Compound & Space group & Method & CIE L* & CIELAB a* (+ red, − green) & b* coordinate in CIELAB colour space & C* (CIELAB color) \\
\hline
NiHf$_{6}$Sb$_{2}$ & P$\bar{6}$2m & r²SCAN & 76 & 0.00 & 3 & 3 \\